cobalt disilicide (CoSi₂) in Fm3̄m, No. 225, osmium at the cobalt position, chemical potentials bounded by the elemental phases or spontaneous vacancy formation, competing compounds not considered; PBEsol on r2SCAN geometries (remark: not checked against measurements); solution energy (Co-rich, Os from bulk Os) 1.57 eV; solution energy (Si-rich, Os from bulk Os) -0.17 eV
nickel monosilicide (NiSi) in Pnma, No. 62, lanthanum at the nickel position, chemical potentials bounded by the elemental phases or spontaneous vacancy formation, competing compounds not considered; r2SCAN meta-GGA (remark: not checked against measurements); solution energy (Ni-rich, La from bulk La) 4.91 eV; solution energy (Si-rich, La from bulk La) 3.97 eV
TaN in P-62m, In on N's site, rich limits set by the pure elements or spontaneous vacancies, ignoring other compounds; RPBE on r2SCAN geometries (remark: not checked against measurements; may not be converged with the cell's size); solution energy (Ta-rich, In from bulk In) 9.07 eV; solution energy (N-rich, In from bulk In) 11.04 eV
extra tantalum atom in CH₂-bridged organosilicate glass (SiCOH) with a CH₂ bridge fraction of 0.25, in the 0 charge state, mean over the most stable site of each cell; HSE06 on r2SCAN geometries (remark: not checked against measurements; the glass is a bond-switching model); solution energy (against a free Ta atom) -3.65 eV
an extra Mn atom in organosilicate glass (SiCOH) with CH2 as a quarter of its bridges, charge 0, mean over cells' lowest sites; r2SCAN meta-GGA (remark: not checked against measurements; the glass is a bond-switching model); solution energy (against bulk Mn) 1.97 eV; solution energy (against a free Mn atom) -1.25 eV
Al₃Ru₂ in I4/mmm, No. 139, sodium at the ruthenium position, chemical potentials bounded by the elemental phases or spontaneous vacancy formation, competing compounds not considered; optB86b-vdW on r2SCAN geometries (remark: not checked against measurements); solution energy (Ru-rich, Na from bulk Na) 3.31 eV; solution energy (Al-rich, Na from bulk Na) 1.64 eV
dititanium nitride (Ti₂N) in P4₂/mnm, No. 136, zirconium at the titanium position, chemical potentials bounded by the elemental phases or spontaneous vacancy formation, competing compounds not considered; r2SCAN meta-GGA (remark: not checked against measurements); solution energy (Ti-rich, Zr from bulk Zr) 0.60 eV; solution energy (N-rich, Zr from bulk Zr) -1.60 eV
AlSc in Pm3̄m, No. 221, titanium at the scandium position; r2SCAN meta-GGA (remark: not checked against measurements); solution energy (against bulk Ti and bulk Sc) 0.59 eV